Formula	Symmetry	Method	Calculated band gap [eV]
ScOI	C2/m, monoclinic	HSE06	3.08